{"formula": "unpassivated Si(100) surface, p(2×2) reconstruction with buckled dimers", "case": "etch step (*Si)2(*SiBr)SiBr → (*Si)2SiBr2 + *Si (Br moving from its neighbour; once the site has reacted with 1 Br2), 1.18 nm² cell", "xc": "HSE06-D3(BJ)//r²SCAN+rVV10", "remark": "r2SCAN+rVV10 missed its lab check on barriers; other bonds change too; the product isn't quite the equation's", "E_b,rev [eV]": 1.29}
{"formula": "α-cristobalite SiO2(101) surface with 4.9 single silanols/nm²", "case": "etch step (*O)3Sn(OH) + HF(g) + H2O(g) → (*O)3SnF + H2O(g) + H2O(g) (HF replacing OH, with H2O as the proton's relay; Sn in place of the reacting Si atom), 1.63 nm² cell", "xc": "HSE06-D3(BJ)//r²SCAN+rVV10", "remark": "r2SCAN+rVV10 missed its lab check on barriers; a barrierless path may exist; a higher saddle may lie on the way; the saddle covers only a later part of the step; the saddle covers only part of the step", "ΔE‡_rev (adsorbed products → TS) [eV]": 0.13}
{"formula": "H/Si(001)-(2×1), H-covered everywhere but the reaction site", "case": "reaction BH3(g) → BH2* + H* (dissociative adsorption; BH2 goes to the Ge atom and H to the Si atom) at the two atoms of one dimer (bare Si and bare Ge), 2.36 nm² cell", "xc": "r²SCAN+rVV10", "remark": "this method missed its lab check on barriers; other bonds change too", "energy barrier of the reverse step [eV]": 0.25}